- reaction 7 AlH3(N(CH3)3)(g) + 4 Ti(CH3)Cl3(g) → Al3Ti(s) + 3 TiCl4(g) + 4 AlH2(CH3)(g) + 7 N(CH3)3(g) + 13/2 H2(g): ωB97M-V with measured sublimation enthalpies and rev-vdW-DF2's formation energy of the solid (remark: this method missed its lab check) enthalpy of reaction at 298 K 2.52 eV